## intermetallic Mg3Pd2Zn4 (C2/m, #12)
DFT (r2SCAN) results
CIE L*: 87
CIELAB a* (+ red, − green): -1
b* (CIELAB color): 7
chroma C*: 7

## intermetallic MoFeRuZn (F-43m, #216)
DFT (r2SCAN) results
CIE L*: 81
CIELAB a* (+ red, − green): -2
b* (CIELAB color): -2
chroma C*: 2

## intermetallic LaYAl3 (Cmcm, #63)
DFT (r2SCAN) results
CIE L*: 74
CIELAB a* (+ red, − green): 2
b* (CIELAB color): -2
chroma C*: 3

## ErTl3 (Pm-3m)
DFT (r2SCAN) results
CIE L*: 89
CIELAB a* (+ red, − green): 1
b* (CIELAB color): 6
chroma C*: 6

## Li4Cu3AcF12 (lithium copper actinium fluoride) (Im-3, #204)
r2SCAN+U results
CIE L*: 29
CIELAB a* (+ red, − green): 0.00
b* (CIELAB color): -1
chroma C*: 1

## Sc2InO (scandium indium oxide) (Cmcm, #63)
DFT (r2SCAN) results
CIE L*: 75
CIELAB a* (+ red, − green): 0.00
b* (CIELAB color): 3
chroma C*: 3

## Sc4SnTe3 (scandium tin telluride) (I4/mmm, #139)
r2SCAN+rVV10 results
CIE L*: 68
CIELAB a* (+ red, − green): 0.00
b* (CIELAB color): 1
chroma C*: 1

## Ca2Pd3AgGe4 (P-4m2)
DFT (r2SCAN) results
CIE L*: 86
CIELAB a* (+ red, − green): -3
b* (CIELAB color): 16
chroma C*: 16

## AgCuS2 (Pmmm)
DFT (r2SCAN) results
CIE L*: 63
CIELAB a* (+ red, − green): 3
b* (CIELAB color): 10
chroma C*: 11

## CrCo5Al4 (P4/mmm)
DFT (r2SCAN) results
CIE L*: 75
CIELAB a* (+ red, − green): -1
b* (CIELAB color): -1
chroma C*: 1

## KBaHg6 (P-6m2)
DFT (r2SCAN) results
CIE L*: 62
CIELAB a* (+ red, − green): 28
b* (CIELAB color): -18
chroma C*: 33

## Ba2Cu3AgAs4 (P-4m2)
DFT (r2SCAN) results
CIE L*: 61
CIELAB a* (+ red, − green): 1
b* (CIELAB color): -10
chroma C*: 10

## TiFe2Pt (P4/mmm)
DFT (r2SCAN) results
CIE L*: 84
CIELAB a* (+ red, − green): -3
b* (CIELAB color): 4
chroma C*: 5

## intermetallic ZrRhAl (P-62m, #189)
DFT (r2SCAN) results
CIE L*: 80
CIELAB a* (+ red, − green): -2
b* (CIELAB color): 5
chroma C*: 5

## intermetallic Y2Pd2In (C2/c, #15)
DFT (r2SCAN) results
CIE L*: 79
CIELAB a* (+ red, − green): 2
b* (CIELAB color): 15
chroma C*: 15

## Tm3Cu4Ge4 (thulium copper germanide) (Immm, #71)
DFT (r2SCAN) results
CIE L*: 73
CIELAB a* (+ red, − green): 4
b* (CIELAB color): -1
chroma C*: 4

## intermetallic SmAuIn (P-62m, #189)
DFT (r2SCAN) results
CIE L*: 78
CIELAB a* (+ red, − green): 4
b* (CIELAB color): 3
chroma C*: 5

## Ca2AuZnN (calcium gold zinc nitride) (P21/m, #11)
DFT (r2SCAN) results
CIE L*: 67
CIELAB a* (+ red, − green): 2
b* (CIELAB color): -3
chroma C*: 3

## MgCu2Si2 (magnesium copper silicide) (I4/mmm, #139)
DFT (r2SCAN) results
CIE L*: 74
CIELAB a* (+ red, − green): -6
b* (CIELAB color): 6
chroma C*: 8

## LaGaSi (lanthanum gallium silicide) (P3m1, #156)
DFT (r2SCAN) results
CIE L*: 75
CIELAB a* (+ red, − green): 3
b* (CIELAB color): 7
chroma C*: 8

## Sr2AuGe2Si (Fmmm, #69)
DFT (r2SCAN) results
CIE L*: 72
CIELAB a* (+ red, − green): -3
b* (CIELAB color): -2
chroma C*: 3

## Pd3Se (palladium selenide) (Immm, #71)
DFT (r2SCAN) results
CIE L*: 80
CIELAB a* (+ red, − green): -1
b* (CIELAB color): -1
chroma C*: 2

## intermetallic NiRhAl2 (Pmma, #51)
DFT (r2SCAN) results
CIE L*: 74
CIELAB a* (+ red, − green): 4
b* (CIELAB color): 9
chroma C*: 9

## intermetallic ZrGa2 (I41/amd, #141)
DFT (r2SCAN) results
CIE L*: 79
CIELAB a* (+ red, − green): 0.00
b* (CIELAB color): -1
chroma C*: 2

## intermetallic Sr2Cu3 (Cmcm, #63)
DFT (r2SCAN) results
CIE L*: 80
CIELAB a* (+ red, − green): -2
b* (CIELAB color): 7
chroma C*: 8

## intermetallic Th2Al (I4/mcm, #140)
DFT (r2SCAN) results
CIE L*: 89
CIELAB a* (+ red, − green): -1
b* (CIELAB color): -1
chroma C*: 2

## Cu3SbSe4 (P-43m, #215)
DFT (r2SCAN) results
CIE L*: 60
CIELAB a* (+ red, − green): 5
b* (CIELAB color): -7
chroma C*: 8

## NiAs-type CuSn (P63/mmc)
DFT (r2SCAN) results
CIE L*: 92
CIELAB a* (+ red, − green): -2
b* (CIELAB color): 2
chroma C*: 3

## intermetallic Ti5Os2 (R-3m, #166)
DFT (r2SCAN) results
CIE L*: 79
CIELAB a* (+ red, − green): -2
b* (CIELAB color): -2
chroma C*: 3

## CeEu2Si4 (cerium europium silicide) (Immm, #71)
DFT (r2SCAN) results
CIE L*: 70
CIELAB a* (+ red, − green): -1
b* (CIELAB color): -1
chroma C*: 2

## intermetallic Hf2Pd3Hg (P4mm, #99)
DFT (r2SCAN) results
CIE L*: 71
CIELAB a* (+ red, − green): -1
b* (CIELAB color): -3
chroma C*: 3

## intermetallic MgAu2Al (P63/mmc, #194)
DFT (r2SCAN) results
CIE L*: 84
CIELAB a* (+ red, − green): -2
b* (CIELAB color): -1
chroma C*: 2